Calculated properties

1. reaction Ru(EtCp)(dmpd)* → Ru(dmpd)* + (EtCp)* on Ru(10-15) precovered with 1.2 (EtCp) per nm², 1.69 nm² cell, dmpd: 2,4-dimethylpentadienyl: rev-vdW-DF2 (remark: the barrier may be far too high, as the path may not begin at the reactant's lowest pose; the saddle is mainly another motion than the bond's breaking) stretched Ru-C bond length in the TS geometry (bond breaking) 2.23 Å, absolute value of the transition-state imaginary frequency, frozen slab 45 cm-1, net Bader charge of the adsorbate at the transition state -0.92 e, change in forward activation energy on including zero-point energy -0.23 eV
2. reaction Ru(C6H6)(chd)* → Ru(chd)* + C6H6* on Al-terminated RuAl(100) precovered with 22.3 Ru per nm², 1.61 nm² cell, chd: 1,3-cyclohexadiene: rev-vdW-DF2 (remark: the saddle has no imaginary mode on a rigid slab; the program warned about an electronic state; the search may have missed a lower arrangement of the layer; an earlier saddle may be higher) stretched Ru-C bond length in the TS geometry (bond breaking) 3.02 Å, net Bader charge of the adsorbate at the transition state -0.75 e, change in forward activation energy on including zero-point energy 0.05 eV